First-principles data

crystal  case  theory  remark  result
near-interfacial V_O in an amorphous HfO2/InGaZnO4 bilayer, both layers amorphous  2.7 Å into the amorphous InGaZnO4 from interface 1, at a site bonded to 1 Ga + 1 In + 1 Zn  DFT-HSE06  one site in one model  total spin magnetisation in charge state +1 1 μ_B; shortest distance between neighboring atoms across the vacancy, Zn-In, charge state +1 3.03 Å; largest atomic Hirshfeld spin population, on In, charge state +1 0.40 μ_B
wurtzite Al0.67Sc0.33N doped with 16.7% B on the cation sites  stress-free, one quasi-random Al24Sc16B8N48 cell  DFT-r2SCAN  not checked against measurements  a lattice parameter 3.221 Å; c-axis lattice parameter 4.864 Å